Computed values

HISS predicts that an O dangling bond (backed by two Hf) near the interface of amorphous HfO2 on monolayer WS2 (1.2 Å into the amorphous HfO2 from interface 1) (remark: one site in one model; the same calculation in HSE06 missed its lab check) has a transition level above valence band of monolayer WS2 (0/-1) of 0.15 eV.